{"formula": "4H-SiC", "sg": "P63mc", "case": "As on Si's site next to Cl on C's site, 4H polytype, charge +1, spin 1/2, on the hexagonal site of C and the hexagonal site of Si, about Cs symmetry, nucleus: Cl with 3 Si at 2.20 to 2.45 Å, part of the defect, 2.45 Å from the atom with the most spin", "xc": "PBEsol on HSE06 geometries", "remark": "the isotropic part lacks core polarization; in a test radical the isotropic part was over 25% off the all-electron value", "a_iso(³⁵Cl) [MHz]": 78.5, "anisotropic ³⁵Cl hyperfine parameter b (A∥ = a + 2b) [MHz]": 2.19}